DFT results

ZnO, Fe in an interstitial position (Fe_i), charge +3, 5 unpaired electrons
functional: DFT (PBEsol)
minimum principal value of the onsite force-constant tensor Φii of the iron atom: 11.7 eV/Å²
middle eigenvalue of the on-site force-constant matrix of Fe: 15.4 eV/Å²
largest eigenvalue of the on-site force-constant matrix of Fe: 26.2 eV/Å²

3C-SiC [F-43m], Fe-for-C substitution (Fe_C), charge +3, 3 unpaired electrons, Fe relaxed off the site, like an interstitial beside a vacancy
functional: hybrid DFT (HSE06)
remark: from a small supercell, whose images affect the defect strongly
minimum principal value of the onsite force-constant tensor Φii of the iron atom: 14.9 eV/Å²
middle eigenvalue of the on-site force-constant matrix of Fe: 21.9 eV/Å²
largest eigenvalue of the on-site force-constant matrix of Fe: 21.9 eV/Å²